Crystal, Symmetry, Case, Method, Remark, Result
reaction dmbd* + O* → CH3C(CH2)C(CH2)CH2* + OH* on Ru(10-15), -, "dmbd: 2,3-dimethylbutadiene", rev-vdW-DF2, -, breaking C-H bond distance at the TS 1.48 Å; hydrogen-oxygen distance in the activated complex (bond being formed) 1.31 Å; modulus of the imaginary harmonic frequency of the transition structure on a rigid slab 1483 cm-1; net atomic Bader charges summed over the adsorbate in the transition state -1.15 e; ZPVE correction to the forward barrier height -0.17 eV
C15 CaAl2, Fd-3m, "(110)-oriented single crystal, current direction [1-10], completely diffuse boundary scattering at the surfaces", r2SCAN + a Boltzmann size-effect model, not checked against measurements; its bulk resistivity comes from a calculation that missed its lab check, electrical resistivity at T = 295 K for a square cross-section interconnect line with 5 nm width 25.6 uOhm cm; electrical resistivity at T = 295 K for a square cross-section interconnect line with 10 nm width 18.5 uOhm cm; electrical resistivity at T = 295 K for a square cross-section interconnect line with 20 nm width 14.4 uOhm cm
gaseous NbOBr3, -, name: tribromooxoniobium, CCSD(T)//ωB97X-D3(BJ), not checked against measurements, vertical ionisation energy (VIE) 10.94 eV; adiabatic IE 10.75 eV; electron affinity at the fixed neutral geometry 1.81 eV; adiabatic electron affinity Eea 2.37 eV; first VDE of the corresponding monoanion 2.67 eV
4H-SiC, P63mc, "Ge on C's site, 4H polytype, hexagonal (h) C site, neutral, averaged over directions", HSE06 (partly with r2SCAN force constants) + T-matrix and Boltzmann transport, "the same calculation in r2SCAN missed its lab check; rough, as it's largely extrapolated to long waves", lattice thermal conductivity at 300 K for a defect concentration of 1 × 10²¹ cm⁻³ 74.5 W/mK
adsorbate-free Cu(111) surface, -, "ordered monolayer of the carboxylic acid C12H22O2 (R-COOH → RCOO* + ½ H2, R = undec-10-enyl), grafting density 4.55 molecules/nm², 1 per simulation cell", r2SCAN+rVV10 on rev-vdW-DF2 geometries, this kind of calculation missed its lab check; such changes were mostly too negative, work function shift relative to the uncoated surface -0.76 eV
Σ25 (430)[001] symmetric tilt grain boundary in diamond-cubic Ge, -, -, r²SCAN, not checked against measurements, bulk cleavage energy on the grain boundary planes 2.37 J/m²
displacement of 2 H2O from [Fe(H2O)6]²⁺(aq) by C2H7NO(aq) to form [Fe(C2H7NO)(H2O)4]²⁺(aq), -, "ligand, in any protonation state: ethanolamine", r2SCAN-D4/SMD//B3LYP-D4 with no outer waters, the same calculation in ωB97M-V/SMD missed its lab check; the method's mean absolute error on like measurements is 8.8 log units, log K for binding at 25 °C 5.7
Si(100)-(2×1):H (one H on each dimer atom) after adsorbing 2.5 HCl per nm², -, surface area of 1.18 nm² per cell, rev-vdW-DF2//r2SCAN+rVV10, "a rebuilt layer, which a real surface needn't reach; r2SCAN+rVV10 missed its lab check on level shifts", "vacuum-level shift ΔE_vac from the unmodified surface, with the slab-interior potential as reference 0.36 eV"